First-principles data

Within r²SCAN+rVV10, the reaction Ta(NMe2)5 → Ta(NMe2)4* + NMe2* (Ta(NMe2)5 = pentakis(dimethylamido)tantalum) at a full inhibitor layer of aniline (bound by aniline → C6H6N* + ½ H2; 5.4 per nm²) on pristine Cu(111) (supercell area of 1.48 nm²) (remark: a surface atom is drawn up, over an unknown barrier; an unconfirmed saddle) is found to have a q_Bader of the reacting Cu atom at the transition state of 0.50 e, a q_Bader of the reacting Ta atom at the transition state of 2.49 e and a q_Bader of the reacting N atom at the transition state of -1.15 e.